Computed values

compound & space group & system & method & remark & result \\
\hline
ruthenium metal (Ru) & Fm-3m & (100) biaxial tension, equal in-plane strains, zero out-of-plane normal stress & RPBE & past the first instability in r2SCAN & mean in-plane true stress σ∥ (biaxial ε = 13%) 29.5 GPa; mean in-plane true stress σ∥ (biaxial ε = 14%) -8.95 GPa \\
tantalum trialuminide (TaAl3) & I4/mmm & D0₂₂, equal biaxial tensile strain within the (001) plane, zero stress along the plane normal & r²SCAN & - & mean in-plane true stress σ∥ (biaxial ε = 0.8%) 2.71 GPa; mean in-plane true stress σ∥ (biaxial ε = 2%) 6.36 GPa; mean in-plane true stress σ∥ (biaxial ε = 4%) 11.5 GPa; mean in-plane true stress σ∥ (biaxial ε = 6%) 15.5 GPa; mean in-plane true stress σ∥ (biaxial ε = 8%) 18.6 GPa; mean in-plane true stress σ∥ (biaxial ε = 10%) 21.0 GPa \\